When SnPt2S4Se2 (P3m1) (+3% uniaxial strain along [1-100], other dimensions held) is calculated with LDA, the calculated band gap is 0.30 eV.
We ran SCAN+rVV10 on MgZnAl4O8 (R3m) and found that its calculated minimum direct band gap is 4.615 eV.